- Rh3Pt2Ga3 (Immm): r2SCAN perceptual lightness L* 79, a* 2, b* 5, CIELAB chroma C* 5
- CsNaGe$_2$Br$_6$ (C2/c): r2SCAN+rVV10 E$_{hull}$ 58 meV atom⁻¹, cohesive energy per atom 2.98 eV/atom, mass density 3.77 g/cm3
- Au$_2$NbAl (P4/mmm): r2SCAN plasma frequency 6.17 eV, Fermi velocity v$_F$ (rms) 6.95 ×10⁵ m/s, λ × ρ$_0$ 9.62 ×10⁻¹⁶ Ω m², minimum unscreened plasma frequency 5.22 eV, Drude plasma energy (maximum over directions) 6.59 eV, ρλ along the most favorable axis 8.39 ×10⁻¹⁶ Ω m²
- CePN3 (Cmcm): r2SCAN m$_e$* (DOS) 12 m₀, 300 K effective density of conduction-band states N$_C$ 1e+21 per cm³, energy separation between the two lowest conduction bands 0.00 eV, hole effective mass 1.8 m₀, valence band DOS mass 2.4 m₀, effective density of states in the valence band at 300 K 9.2e+19 per cm³
- FrTaSiS$_5$ (P$\bar{1}$): r2SCAN + SOC magnitude of the valence-band spin splitting 0.00 meV, linear spin-splitting coefficient for holes 0.00 eV Å, spin splitting of the conduction band 0.00 meV, conduction-band spin-splitting coefficient α 0.00 eV Å
- K$_2$Ba(SO$_4$)$_2$ (R$\bar{3}$m): r2SCAN shifted to the HSE06 gap RI (long-wavelength limit) 1.61, high-frequency relative permittivity 2.60, RI at 589 nm 1.62, birefringence in the long-wavelength limit 0.003, birefringence value (Δn) at λ = 589 nm 0.004, V-number 81
- FeGeF$_4$ (C2/c): r2SCAN+U+rVV10 stiffness coefficient c$_{11}$ 99.0 GPa, stiffness coefficient c$_{12}$ 14.1 GPa, stiffness coefficient c$_{13}$ 17.1 GPa, stiffness coefficient c$_{22}$ 16.3 GPa, stiffness coefficient c$_{23}$ 11.7 GPa, stiffness coefficient c$_{33}$ 131 GPa
- SrLaON (Pbcm): r2SCAN mean Bader charge on strontium atoms 1.51 e, mean Bader charge on lanthanum atoms 1.84 e, mean Bader charge on oxygen atoms -1.51 e, mean Bader charge on nitrogen atoms -1.84 e
- YNi$_5$Sb$_3$ (Cmcm): r2SCAN antimony 5p occupation number per atom 3.7, normalized first moment of the occupied Sb 5p projected density of states about E$_F$ -4.18 eV
- RbRhF$_6$ (R$\bar{3}$): r2SCAN shortest Rh–F bond length 1.87 Å, shortest Rb–F bond length 2.94 Å
- La$_3$BN$_3$ (P4/mmm): r2SCAN shear modulus G 59.9 GPa, Young's modulus E 154 GPa, ν 0.28, mass density 6.75 g/cm3, bulk modulus of elasticity 116 GPa, universal anisotropy 1.3
- Na$_2$YAcF$_8$ (I$\bar{4}$m2): r2SCAN + SOC magnitude of the valence-band spin splitting 12 meV, linear spin-splitting coefficient for holes 0.12 eV Å, spin splitting of the conduction band 0.00 meV
- AcCr(PO4)2 (P-3): r2SCAN+U net spin moment 0.25 μB/atom
- CuRhO3 (Cmmm): r2SCAN+U calculated VBM-to-CBM gap of the insulating spin channel 0.83 eV
- C$_{16}$H$_{22}$O$_{10}$Pb$_2$ (P$\bar{1}$): r2SCAN+rVV10 m$_e$* (10° from [110]) 1.8 m₀, m$_e$* (10° from [1$\bar{1}$$\bar{1}$]) 2.4 m₀, m$_e$* (15° from [1$\bar{1}$1]) 5.7 m₀
- MgVB4 (P6/mmm): r2SCAN perceptual lightness L* 70, a* 2, b* 2, CIELAB chroma C* 3